DFT results

According to LAK on r2SCAN geometries, a Ga atom (neighbours O at 1.84, 1.86 and 1.86 Å; H at 1.66 Å; nearest metal Zn at 2.73 Å; 1.66 Å from the defect) at an O vacancy holding one H (charge +1; as H on metal; the missing O was bonded to 3 Ga; nearest metals Ga at 1.8 Å, Ga at 1.9 Å, Ga at 2.9 Å, Ga at 3.5 Å and Zn at 3.5 Å) in non-crystalline Ga-Zn oxide of metal composition Ga:Zn = 2:1 (remark: such values missed their lab check; a learned potential made the glass) has a gallium-71 quadrupolar coupling C_Q of -9.8 MHz and an EFG tensor asymmetry of 0.69.

At the HSE06 on r2SCAN geometries level, a Ga atom (bonded to 4 O; 3.00 Å from the defect) at interstitial H (charge -1; as a hydroxyl; nearest metals Ga at 2.4 Å, In at 2.5 Å, In at 2.6 Å, Ga at 2.6 Å and Ga at 2.8 Å) in amorphous In-Ga oxide (In:Ga = 1:1) (remark: such values missed their lab check; a learned potential made the glass; it may ionize in a larger cell; metals trap two of the electrons, and in HSE06 such forms are almost never as stable as charge +1; includes a lasting rearrangement of the glass) shows a gallium-71 quadrupolar coupling C_Q of 26.4 MHz.

According to HSE06 on r2SCAN geometries, a Ga atom (bonded to 4 O; to 5 O without the defect; 2.47 Å from the defect) at an O vacancy holding one H (charge +1; as H on metal; the missing O was bonded to 1 In and 3 Ga; nearest metals Ga at 1.9 Å, Ga at 2.1 Å, Ga at 2.5 Å, In at 2.5 Å and Ga at 3.2 Å) in amorphous InGaZnO_x (In/Ga/Zn molar ratio 1/4/1) (remark: such values missed their lab check; a learned potential made the glass) has a gallium-71 quadrupolar coupling C_Q of 17.8 MHz.

According to DFT-r2SCAN, a Ga atom (bonded to 4 O; 2.99 Å from the defect) at interstitial H (charge -1; as H on metal; nearest metals Zn at 1.6 Å, Zn at 1.9 Å, Ga at 2.5 Å, Zn at 2.6 Å and Ga at 3.0 Å) in amorphous InGaZnO_x (In/Ga/Zn molar ratio 1/1/2) (remark: such values missed their lab check; a learned potential made the glass; usually not the lowest form at this charge) has a gallium-71 quadrupolar coupling C_Q of -11.1 MHz and an EFG tensor asymmetry of 0.67.

According to LAK on r2SCAN geometries, a Ga atom (bonded to 5 O; 3.60 Å from the defect) at an O vacancy (charge 0; the missing O was bonded to 2 In and 2 Ga; nearest metals Ga at 1.6 Å, Ga at 1.7 Å, In at 2.6 Å, In at 2.8 Å and Ga at 3.4 Å) in non-crystalline In-Ga oxide of metal composition In:Ga = 2:1 (remark: such values missed their lab check; a learned potential made the glass; includes a lasting rearrangement of the glass) has a gallium-71 quadrupolar coupling C_Q of 14.8 MHz.

According to LAK on r2SCAN geometries, a Ga atom (bonded to 5 O; 3.67 Å from the defect) at an O vacancy holding one H (charge +1; as H on metal; the missing O was bonded to 3 Ga; nearest metals Ga at 1.6 Å, Ga at 1.9 Å, Ga at 2.3 Å, Ga at 3.2 Å and Ga at 3.6 Å) in non-crystalline Ga-Zn oxide of metal composition Ga:Zn = 5:1 (remark: such values missed their lab check; a learned potential made the glass; includes a lasting rearrangement of the glass) has a gallium-71 quadrupolar coupling C_Q of 13.7 MHz.

According to DFT-r2SCAN, a Ga atom (bonded to 4 O; 2.02 Å from the defect) at an O vacancy holding one H (charge +1; as H on metal; the missing O was bonded to 2 Ga and 1 Zn; nearest metals Ga at 1.6 Å, Ga at 2.0 Å, Zn at 2.5 Å, Zn at 3.1 Å and Zn at 3.3 Å) in amorphous Ga-Zn oxide (Ga:Zn = 1:1) (remark: such values missed their lab check; a learned potential made the glass) has a gallium-71 quadrupolar coupling C_Q of 32.3 MHz and an EFG tensor asymmetry of 0.60.

At the LAK on r2SCAN geometries level, a Ga atom (bonded to 4 O at 1.81 to 1.89 Å) in amorphous Ga-Zn oxide (Ga:Zn = 1:2) (defect-free, quenched sample 3) (remark: such values missed their lab check; a learned potential made the glass) shows a gallium-71 quadrupolar coupling C_Q of -18.7 MHz.

According to HSE06 on r2SCAN geometries, a Ga atom (neighbours O at 1.92, 1.95, 1.99 and 2.00 Å; H at 1.63 Å; nearest metal In at 3.23 Å; 1.63 Å from the defect) at interstitial H (charge -1; as H on metal; nearest metals Ga at 1.6 Å, In at 2.9 Å, In at 3.1 Å, Zn at 3.2 Å and In at 3.3 Å) in amorphous In-Ga-Zn oxide (In:Ga:Zn = 10:1:1) (remark: such values missed their lab check; a learned potential made the glass; the structure isn't a minimum in HSE06; usually not the lowest form at this charge) has a gallium-71 quadrupolar coupling C_Q of -21.4 MHz and an EFG tensor asymmetry of 0.46.

According to HSE06 on r2SCAN geometries, a Ga atom (bonded to 4 O and 1 H; to 5 O without the defect; 1.77 Å from the defect) at an O vacancy holding one H (charge +1; as H on metal; the missing O was bonded to 1 In, 2 Ga and 1 Zn; nearest metals Ga at 1.8 Å, Zn at 1.8 Å, In at 2.2 Å, Ga at 2.9 Å and In at 3.7 Å) in amorphous InGaZnO_x (In/Ga/Zn molar ratio 2/1/1) (remark: such values missed their lab check; a learned potential made the glass) has a gallium-71 quadrupolar coupling C_Q of 33.8 MHz.

According to LAK on r2SCAN geometries, a Ga atom (bonded to 4 O; 3.22 Å from the defect) at an O vacancy (charge +2; the missing O was bonded to 3 Ga; nearest metals Ga at 2.2 Å, Ga at 2.6 Å, Ga at 2.9 Å, Ga at 3.1 Å and Ga at 3.1 Å) in non-crystalline In-Ga oxide of metal composition In:Ga = 1:5 (remark: such values missed their lab check; a learned potential made the glass) has a gallium-71 quadrupolar coupling C_Q of 15.5 MHz.

According to r2SCAN with semicore states, a Ga atom (bonded to 4 O at 1.77 to 1.91 Å) in non-crystalline In-Ga oxide of metal composition In:Ga = 1:2 (quenched, defect-free, sample ID 5) (remark: such values missed their lab check; a learned potential made the glass) has a gallium-71 quadrupolar coupling C_Q of 26.2 MHz.